{"formula": "CaZrO₃", "sg": "P4/mbm, No. 127", "xc": "mBJ", "theoretical smallest direct gap [eV]": 4.418}
{"formula": "Li2LaNi", "sg": "Cmcm", "case": "on the lattice of Mg2LaNi", "xc": "DFT-r2SCAN", "mean distance to the nearest neighbour [Å]": 2.749, "mean distance from the Li site to its 12 nearest neighbours [Å]": 3.153}